Within r²SCAN, a N substitutional on O in copper gold oxide CuAuO2 [#194] (1 out of 16) is found to have an electronic density of states near the Fermi level (within about 0.4 eV) of 0.381 states/eV per atom, a spin polarization near the Fermi level of -3.00 %, a total spin moment m_s of the cell of 11.91 μ_B and a max. atomic spin moment m_s of 0.906 μ_B. A free-standing 2D crystal of magnesium gold fluoride MgAu2F8 [#12] (2-layer-thick film) was studied in HISS+SOC, where its calculated E_g^dir equals 5.122 eV. Within r²SCAN, the (100) facet of Au2InSn intermetallic [#59] (4.2 Å thin film) is found to have a mean nearest-neighbour (NN) spacing of 2.836 Å, a slab thickness d between the centres of the outermost atoms of 4.013 Å and a shortest interatomic contact of 2.823 Å. A neutral Ba vacancy (site 3 of 4) in Ba4Au3Al [Pmm2] (32-atom cell, from the pure elements) was studied in r²SCAN, where its formation energy equals 1.56 eV. Mo3Ga4 intermetallic [#71] was studied in HSE12s, where its calculated electronic band gap equals 0.00 eV. A Cd substitutional on Pd in PtPd6Ag intermetallic [#225] (1 out of 24) was studied in HSE, where its electronic density of states near the Fermi level (within about 0.4 eV) equals 0.876 states/eV per atom. AlGa2N2P(100) surface [#44] (10.2 Å thin film) was studied in GAM, where its electron affinity (EA) equals 3.60 eV. The (10-10) facet of ZrNbMn4 intermetallic [#164] (4.2 Å thin film) was studied in r²SCAN, where its magnetization M equals 2.17 Bohr magnetons per atom. Within r²SCAN, a neutral Sr interstitial in MnO6SrTe [#149] (27 atoms per supercell) (remark: doubtful) is found to have a calculated largest energy gap near the Fermi level of 1.257 eV. A free-standing 2D crystal of Br2Ca3Cu2O4 [#139] (1-layer) was studied in PBEsol+DMFT, where its max. long-lived d moment (PM state) equals 0.471 μ_B, its largest unscreened (instantaneous) d-shell local moment equals 0.858 μ_B and its quasiparticle mass enhancement equals 4.368. CmPd3 [#221] was studied in LDA (remark: not the ground state; doubtful: it includes the strain energy of another functional's geometry), where its E_form equals -0.78 eV per atom. A N substitutional on O (site 1 of 3) in O3SiZn [#160] (N doping level: 4.76%) was studied in PBEsol+SOC, where its total spin moment m_s of the cell equals 1 μ_B, its max. atomic spin moment m_s equals 0.491 μ_B and its magnitude of the largest atomic orbital magnetic moment equals 0.000 μ_B. Within r2SCAN+D3(BJ)-ATM, the (001) surface of VNbO4 [I41/a] (10.1 Å film) is found to have a VBM depth below vacuum of 4.89 eV. Within OFR2, a neutral vacant Ti site (12-fold site) in titanium aluminum boride Ti3AlB4 [#47] (32 atoms per supercell) is found to have an electronic density of states near the Fermi level (within about 0.4 eV) of 0.388 states/eV per atom. Ba2IrNiZn6 intermetallic [#166] was studied in r2SCAN+rVV10 (remark: doubtful: it includes the strain energy of another functional's geometry), where its E_form equals -0.30 eV per atom. PtNi3Al6 intermetallic [#156] was studied in MACE-MPA-0 (machine-learned potential), where its elastic modulus C44 equals 83.11 GPa, its polycrystalline Poisson's ratio ν (Hill average) equals 0.265, its longitudinal acoustic velocity (polycrystalline average) equals 6.428 km/s, its shear sound speed (polycrystalline) equals 3.635 km/s and its θ_D from the mean sound velocity equals 493.7 K. Within PET-OMAD-S+D3(BJ) (machine-learned potential), the (010) surface of CaP4 [P21/c] (12.9 Å film) is found to have a surface energy per unit area of 1.12 J/m^2. Within r²SCAN, La2IrPd intermetallic [#38] is found to have an E_form of -0.86 eV per atom. Within HSE, the (110) facet of Nb4RhPt3 intermetallic [#123] (5.9 Å thin film) (remark: doubtful: it includes the strain energy of another functional's geometry) is found to have a surface energy per unit area of 2.61 J/m^2. Within r²SCAN, α-OsP4(010) surface [#14] (18.7 Å thin film) is found to have an electron affinity (EA) of 4.94 eV. A neutral vacant Cu site (next to 9 Al and 3 Mo) in WMoCu2Al8 intermetallic [#149] (36-atom host supercell, chemical potentials taken from the elemental phases) was studied in PET-OMAD-S (machine-learned potential), where its formation energy equals 1.55 eV. A neutral Cd-on-Ni antisite in Rb2CdNiF6 [Fm-3m] (40-atom cell) was studied in HSE (remark: not the ground state), where its calculated largest energy gap near the Fermi level equals 5.214 eV, its calculated energy gap between occupied and unoccupied states equals 5.214 eV, its total spin moment m_s of the cell equals 6 μ_B and its max. atomic spin moment m_s equals 1.794 μ_B. Within r2SCAN+D3(BJ), a Sn substitutional on Al in gallium aluminum carbide GaAl2C [#194] (1 out of 36) is found to have an electronic density of states near the Fermi level (within about 0.4 eV) of 0.192 states/eV per atom. Within SOGGA, Y4Hf4Zn7Cd intermetallic [#12] (pair in the far arrangement) is found to have an electronic density of states near the Fermi level (within about 0.4 eV) of 0.724 states/eV per atom.